| compound | symmetry | case | theory | remark | result | lab value |
|---|---|---|---|---|---|---|
| Hg5Se4Te | R3m | - | PET-OMAD-S (machine-learned potential) | - | lowest Γ-point phonon frequency excluding acoustic modes (imaginary reported as negative) 14.19 1/cm | - |
| CsY2TlS4 | P-6m2 | - | DFT (r2SCAN) | - | lowest Γ-point phonon frequency excluding acoustic modes (imaginary reported as negative) 37.68 1/cm | - |
| In2GaN2As | P3m1 | on the lattice of In2AlN2As | DFT (PBEsol) | - | lowest Γ-point phonon frequency excluding acoustic modes (imaginary reported as negative) 19.32 1/cm | - |
| MoPt4 | I4/m | +1% biaxial strain in the (001) plane | DFT (r2SCAN) | - | lowest Γ-point phonon frequency excluding acoustic modes (imaginary reported as negative) 108.8 1/cm | - |
| WPtCu | P-6m2 | - | PET-OMAD-S (machine-learned potential) | - | lowest Γ-point phonon frequency excluding acoustic modes (imaginary reported as negative) 77.63 1/cm | - |
| Sc2Mn2Ni3Rh | Fmmm | - | DFT (r2SCAN) | - | lowest Γ-point phonon frequency excluding acoustic modes (imaginary reported as negative) 65.34 1/cm | - |
| SrMn2Sn2 | I4/mmm | - | DFT (r2SCAN) | - | lowest Γ-point phonon frequency excluding acoustic modes (imaginary reported as negative) 36.11 1/cm | - |
| YSc2Pd3 | P4/mmm | - | DFT (PBEsol) | - | lowest Γ-point phonon frequency excluding acoustic modes (imaginary reported as negative) 66.44 1/cm; e-ph resistivity at 300 K (I ∥ ab) 13.44 μΩ-cm; phonon-limited electrical resistivity ρ_c at 300 K 16.70 μΩ-cm; total EPC strength λ 0.385; electron mean free path at 300 K 6.480 nm | - |
| MgCd4Te5 | I-4 | - | PET-OMAD-S+D3(BJ) (machine-learned potential) | - | lowest Γ-point phonon frequency excluding acoustic modes (imaginary reported as negative) 36.73 1/cm; orientation-averaged phonon thermal conductivity at 300 K 3.248 W m-1 K-1; lattice contribution to the thermal conductivity normal to the c axis at 300 K 3.326 W m-1 K-1; κ_ph ∥ c at 300 K 3.090 W m-1 K-1; mean phonon thermal conductivity κ_ph at 300 K, excluding phonon-isotope scattering 3.287 W m-1 K-1 | - |
| Cu2TlAlSe4 | I-42m | - | DFT (PBEsol) | - | lowest Γ-point phonon frequency excluding acoustic modes (imaginary reported as negative) 47.82 1/cm | - |
| GeTe2 | P-3m1 | lattice parameters set to PtTe2 values | DFT (r2SCAN) | - | lowest Γ-point phonon frequency excluding acoustic modes (imaginary reported as negative) 114.1 1/cm | - |
| Ti2V2CN | Imm2 | - | MACE-MPA-0 (machine-learned potential) | - | lowest Γ-point phonon frequency excluding acoustic modes (imaginary reported as negative) 131.3 1/cm | - |
| quaternary Heusler MnCoNiSn | - | +1% biaxial strain parallel to (001), zero out-of-plane strain | DFT (PBEsol) | - | lowest Γ-point phonon frequency excluding acoustic modes (imaginary reported as negative) 172.8 1/cm | - |
| Ga5AlP4As2 | P3m1 | -1% axial strain in the [11-20] direction | PET-OMat-S (machine-learned potential) | - | lowest Γ-point phonon frequency excluding acoustic modes (imaginary reported as negative) 39.30 1/cm | - |
| Zr3HfN4 | Pmm2 | - | SevenNet-0 (machine-learned potential) | - | lowest Γ-point phonon frequency excluding acoustic modes (imaginary reported as negative) 121.6 1/cm | - |
| HfRuCoZn | F-43m | - | HSEsol | - | lowest Γ-point phonon frequency excluding acoustic modes (imaginary reported as negative) 178.2 1/cm | - |
| epsilon-Bi2O3 | Pccn | -1.5% biaxial strain in the (100) plane | DFT (PBEsol) | - | lowest Γ-point phonon frequency excluding acoustic modes (imaginary reported as negative) 29.11 1/cm; average electronic part of the relative permittivity 5.929; zero-frequency electronic refractive index (directional average) 2.435 | unstrained Bi2O3 (cubic): refractive index = 2.42 (at 589 nm) |
| HfNbC2 | R3m | on the lattice of TiNbC2 | hybrid DFT (HSE06) | - | lowest Γ-point phonon frequency excluding acoustic modes (imaginary reported as negative) 168.3 1/cm | - |
| BaCu2B2 | I4/mmm | - | DFT (PBEsol) | - | lowest Γ-point phonon frequency excluding acoustic modes (imaginary reported as negative) 90.57 1/cm; e-ph resistivity at 300 K (I ∥ ab) 13.84 μΩ-cm; phonon-limited electrical resistivity ρ_c at 300 K 24.35 μΩ-cm; total EPC strength λ 0.397; electron mean free path at 300 K 7.790 nm | - |
| In2GaP2As | I-4m2 | +3% equibiaxial strain in (001) | DFT (r2SCAN) | - | lowest Γ-point phonon frequency excluding acoustic modes (imaginary reported as negative) 55.05 1/cm; orientation-averaged phonon thermal conductivity at 300 K 20.48 W m-1 K-1; lattice contribution to the thermal conductivity normal to the c axis at 300 K 22.88 W m-1 K-1; mean phonon thermal conductivity κ_ph at 300 K, excluding phonon-isotope scattering 20.60 W m-1 K-1 | - |
| Zr4AlSiN2 | P-6m2 | - | PET-MAD-S 1.6 (machine-learned potential) | - | lowest Γ-point phonon frequency excluding acoustic modes (imaginary reported as negative) 83.49 1/cm | - |
| Ca2AsPS6 | R3 | +0.5% equibiaxial strain in (0001) | MACE-MPA-0+D3(BJ) (machine-learned potential) | - | lowest Γ-point phonon frequency excluding acoustic modes (imaginary reported as negative) 58.18 1/cm | - |
| ZrZn5Ga | P4/mmm | - | SevenNet-0 (machine-learned potential) | doubtful: it relaxed to a cell whose proportions differ from the given one's by over 8% | lowest Γ-point phonon frequency excluding acoustic modes (imaginary reported as negative) 50.38 1/cm | - |
| AlBAs2 | P-4m2 | - | DFT (PBEsol) | - | lowest Γ-point phonon frequency excluding acoustic modes (imaginary reported as negative) 70.86 1/cm; orientation-averaged phonon thermal conductivity at 300 K 38.56 W m-1 K-1; lattice contribution to the thermal conductivity normal to the c axis at 300 K 46.31 W m-1 K-1; mean phonon thermal conductivity κ_ph at 300 K, excluding phonon-isotope scattering 39.38 W m-1 K-1 | - |